First-principles data

crystal	space group	functional	remark	energy of mixing ΔE_mix (reference states: MgIr3 and CdIr3, both in space group Imm2) [meV atom⁻¹]
MgCd2Ir9	Imm2	r2SCAN+rVV10	doubtful: it includes the strain energy of another functional's geometry	-4.510